First-principles data

Task: estimate the DFT-r2SCAN result for orthorhombic AlAsCd₃Ni₃ [Pmm2, no. 25] (at 7.5 GPa).
Answer: electronic density of states near the Fermi level (within about 0.2 eV) 0.329 states/eV per atom

Task: estimate the DFT-PBEsol result for trigonal CNV₂ [P3̄m1, no. 164].
Answer: electronic density of states near the Fermi level (within about 0.2 eV) 0.816 states/eV per atom, spin polarization ratio near the Fermi energy -8.01 % and maximum atom-resolved spin moment 0.308 Bohr magnetons

Task: estimate the PBE+D4 result for orthorhombic CuGaNaS₃ [Imm2, no. 44] (on the lattice of NaCuInS3).
Answer: electronic density of states near the Fermi level (within about 0.2 eV) 0.481 states/eV per atom

Task: estimate the SCAN result for trigonal Ni₂SeTe [P3̄m1, no. 164] (on the lattice of Cr2SeTe) (remark: doubtful).
Answer: electronic density of states near the Fermi level (within about 0.2 eV) 0.749 states/eV per atom

Task: estimate the DFT (LDA) result for SiGe [P63/mmc].
Answer: electronic density of states near the Fermi level (within about 0.2 eV) 0.365 states/eV per atom, ⟨vF⟩ 10.95 10⁵ m/s and relative total energy (Cm phase taken as zero) 281.8 meV per atom

Q: What does DFT (LDA) give for orthorhombic PbSn [F222, no. 22] (+1% biaxial strain in the (100) plane)?
A: The electronic density of states near the Fermi level (within about 0.2 eV) is 0.536 states/eV per atom.

Task: estimate the DFT-PBEsol result for orthorhombic TaW₃ [Ama2, no. 40].
Answer: electronic density of states near the Fermi level (within about 0.2 eV) 0.622 states/eV per atom

Q: What does DFT (LDA) give for orthorhombic Si₂TiZr [Pmn2₁, no. 31] (-1.5% uniaxial strain along [100])?
A: The electronic density of states near the Fermi level (within about 0.2 eV) is 0.318 states/eV per atom.

Q: What does PW91 give for gamma-CuTi (at 20 GPa)?
A: The electronic density of states near the Fermi level (within about 0.2 eV) is 0.537 states/eV per atom and the ⟨vF⟩ is 4.250 10⁵ m/s.

Q: What does DFT (LDA) give for rhombohedral IrNiPt₂Si₂ [R3̄m, no. 166]?
A: The electronic density of states near the Fermi level (within about 0.2 eV) is 0.603 states/eV per atom.

Task: estimate the DFT-PBE result for Ti4VCN4 [R3m] (+0.5% uniaxial strain along [0001]).
Answer: electronic density of states near the Fermi level (within about 0.2 eV) 0.472 states/eV per atom, E(ε) − E(0) 0.281 meV per atom and tension-positive uniaxial stress 2.115 GPa

Task: estimate the DFT-PBEsol result for Co3NiCu4 [C2] (+1% biaxial strain in the (100) plane, other dimensions held).
Answer: electronic density of states near the Fermi level (within about 0.2 eV) 1.059 states/eV per atom, spin polarization ratio near the Fermi energy -68.65 %, maximum atom-resolved spin moment 1.600 Bohr magnetons, E(ε) − E(0) 2.981 meV per atom and average in-plane normal stress (+ tensile, − compressive) 4.465 GPa